Compound & Space group & System & Method & Remark & Result \\
\hline
pristine W(110) & - & C atom (in CH3; bonded to 3 H, and to 3 W of the surface) of the adsorbed product of the step GaMe3 → GaMe2* + Me*, 0.88 nm⁻² coverage & r2SCAN ΔSCF on r2SCAN+rVV10 geometries & not checked against measurements; the product may have lower forms & work-function-corrected C 1s BE shift (adsorbate-free surface Φ added) relative to C coordinated to 3 H and one Ga in trimethylgallium (TMG) vapor -0.22 eV; initial-state part of the C 1s shift (relative to C bonded to 3 H and Ga in gaseous GaMe3, after adding the adsorbate-free surface's work function) 2.83 eV; final-state (screening) part of the C 1s shift (relative to C bonded to 3 H and Ga in gaseous GaMe3, after adding the adsorbate-free surface's work function) -3.05 eV \\
bixbyite In2O3 & Ia-3 & N on O's site next to Ti on In's site, charge +2, on the In site with 6 O at 2.13 to 2.23 Å, atom: N with 1 O at 1.51 Å, 1 Ti at 1.93 Å and 2 In at 2.36 Å, part of the defect & HSE06 ΔSCF on r2SCAN geometries & such values missed their lab check & N 1s core-level binding energy shift relative to substitutional N on the O site in charge state -1 3.69 eV \\
monoclinic HfO2 & - & pair made of a Ti dopant on a Hf site and a Sn dopant on a Hf site (Ti_Hf–Sn_Hf), charge -1, spin 1/2, about C1 symmetry, nucleus: Sn with 6 O at 2.02 to 2.20 Å, part of the defect, 3.18 Å from the atom with the most spin & hybrid DFT (HSE06) & the isotropic part lacks core polarization & isotropic ¹¹⁹Sn hyperfine coupling constant A_iso -260 MHz; anisotropic part (A∥ − a)/2 of the ¹¹⁹Sn hyperfine interaction -1.74 MHz \\
Ir(111), with a quarter layer of O in fcc hollows (2×2) & - & C atom (bonded to H, 2 C and Ir; C-C 1.45 to 1.53 Å, C-Ir 2.17 Å) of intact adsorbed (1,3-cyclohexadiene)(methylcyclopentadienyl)iridium, coverage 0.98 per nm² & PBEsol ΔSCF on r2SCAN+rVV10 geometries & not checked against measurements; partly dissociated, with a bond stretched by over 18%; a bond of the surface opens & core-level C 1s binding-energy shift (relative to C bonded to H, 2 C and Ir in gaseous Ir(MeCp)(chd), 1.44, 1.44 and 2.18 Å from its heavy neighbours, after adding the adsorbate-free surface's work function) -0.69 eV \\
hydroxylated wurtzite ZnO(10-10) bearing terminal OH, bridging OH and H2O at 3.0, 3.0 and 3.0 per nm² respectively & - & surface O atom (bonded to Zn, and to Si of the adsorbate; accepting 2 H bonds from O; 0.1 Å above the adsorbate-free surface's top heavy atom) beside the adsorbed product of the step O-H* + SiMe3(NMe2) → O-SiMe3* + HNMe2, 0.75 nm⁻² coverage & r2SCAN+rVV10 & the product may have lower forms & O–Zn bond length 1.92 Å; oxygen–silicon bond distance to the adsorbate 1.65 Å; minimum H-to-acceptor distance in H-bonds accepted from oxygen donors 1.70 Å \\
oxygen interstitial close to the amorphous SiO2/amorphous InGaZnO4 interface & - & 1.8 Å into the amorphous InGaZnO4 from interface 1, bonded to 1 In + 1 Si + 1 Zn at charge +2, bonded to 1 In + 1 Si + 1 Zn at charge -2 & hybrid DFT (HSE06) & one site in one model; the defect moves or rebonds away from this site & net spin moment, q = 0 0.00 Bohr magnetons; shortest bond length of the O atom, to Si, charge state 0 1.614 Å; intrinsic atomic orbital (IAO) partial charge of O in charge state 0 -1.00 e \\
one Cs atom on free-standing monolayer h-BN with a 21.8° tilt boundary of pentagons and heptagons, with N-N bonds & - & at its deepest site & r2SCAN+rVV10 & - & atom height above the monolayer mid-plane -2.91 Å; Bader charge on the Cs atom 0.88 e; Hirshfeld spin moment of Cs 0.00 Bohr magnetons; M_tot 1 Bohr magnetons; nearest-neighbor Cs–N distance 2.86 Å; nearest-neighbor Cs–B distance 3.37 Å \\
α-cristobalite SiO2(101) surface with 4.9 single silanol groups per nm² & - & band of the bend of OH bonded to Ru and Si (one mode per cell) at the reacting site before the step O-Ru(C5H5)* + H2O + H2O → O-Ru(OH)* + CpH + H2O (earlier: RuCp2 binds at O-H and loses Cp as CpH), 1.6 nm² per periodic cell & rev-vdW-DF2 & not checked against measurements & integrated IR absorption intensity per cell, polarised along the surface normal 0.2 km/mol \\
Zn4SeS3 & P-43m & N on S's site, an ordered alloy & hybrid DFT (HSE06) & a charge may not be stable; not checked against measurements & highest thermodynamically stable charge state 1 e \\
intermediate in the gas-phase ligand metathesis CuI + AlH(CH3)2 → CuH + Al(CH3)2I & - & singlet state, old and new bonds both present & r2SCAN-D4//ωB97X-D3(BJ) & not checked against measurements & ΔH(298 K) relative to separated reactants -182.6 kJ mol⁻¹ \\
gaseous GeCl3(SMe) & - & name: trichloro(methanethiolato)germane & binary-encounter-Bethe (BEB) theory on Hartree-Fock orbitals with an ωB97M-V threshold & this method missed its lab check & peak electron-impact TICS 17.7 Å² \\
pristine Al(111) & - & ordered monolayer of the sulfonic acid C18H38O3S (R-SO3H → RSO3* + ½ H2, R = octadecyl), coverage 3.63 molecules nm⁻², 1 per surface cell & rev-vdW-DF2 & not checked against measurements & work function of the surface without the monolayer 4.27 eV \\
wurtzite GaN & P63mc & Mn on Ga's site next to Si on Ga's site, charge +1, spin 2, about Cs symmetry, nucleus: Si with 4 N at 1.75 to 1.79 Å, part of the defect, 3.2 Å from the atom with the most spin & hybrid DFT (HSE06) & - & spin density integrated over the atom's Voronoi cell 0.009 electrons; l = 0 projected spin population in the atom's PAW sphere 0.001 electrons; p-orbital spin population in the atom's PAW sphere 0.002 electrons; d contribution to the site's PAW-sphere spin magnetisation 0.002 electrons \\
beta-Ga2O3 & #12 & Au dopant on a Ga site (Au_Ga), Ga site in a shell of 6 O, mean radius 2.00 Å, charge states -1 and -2 with net moments of 1 μB and 0 μB respectively & DFT (r2SCAN) & it has rearranged away from the named sites; one vibration describes it poorly; the host also self-traps holes; such barriers missed their lab check, and real ones can be far lower & classical thermal barrier for hole capture from the 1D configuration-coordinate model, starting charge state -2 0.90 eV \\
Pb2ZrTiO6 & R3m & Re on Ti's site & DFT (r2SCAN) & this charge state isn't settled & net atomic charge of Re from Bader analysis, defect charge state +3 3.15 e; net atomic charge of Re from Bader analysis, defect charge state +2 2.90 e; net atomic charge of Re from Bader analysis, defect charge state +1 2.63 e; net atomic charge of Re from Bader analysis, defect charge state 0 2.33 e; net atomic charge of Re from Bader analysis, defect charge state -3 1.87 e \\
AlN(10-10) with 1 ML of NH2 on Al and 1 ML of H on N (1 ML = one per top-layer atom of that element) & - & Si atom (in Cl3Si; bonded to 3 Cl, and to 2 N of the surface) of the adsorbed product of the step N-H* + SiCl4 → N-SiCl3* + HCl, 1.08 nm⁻² coverage & r2SCAN ΔSCF on r2SCAN+rVV10 geometries & not checked against measurements; the product may have lower forms & shift in Si 2p3/2 core ionisation energy relative to silicon attached to 4 Cl in SiCl4 gas -3.82 eV; initial-state contribution to the Si 2p3/2 core-level shift relative to Si bonded to 4 Cl in gas-phase SiCl4 -2.57 eV; final-state contribution to the Si 2p3/2 core-level shift relative to Si bonded to 4 Cl in gas-phase SiCl4 -1.25 eV \\